The band of the bend of CH bonded to two C and Hf (mixed with the C-C stretch of CH bonded to two C and Hf; the 3rd highest in wavenumber of 5 such; 8 modes per cell) at the reacting site after the step O-Hf(C5H5)2Cl* + H2O → O-Hf(C5H5)2(OH)* + HCl (earlier: HfCp2Cl2 binds at O-H and loses Cl as HCl) on OH-terminated α-cristobalite SiO₂(101) with 4.9 single Si-OH groups per nm² (1.6 nm² surface cell) was studied in rev-vdW-DF2 (remark: such values missed their lab check in r2SCAN+rVV10; the product may have lower forms), where its intensity-weighted ⟨ν̃_harm⟩ equals 1046 cm⁻¹.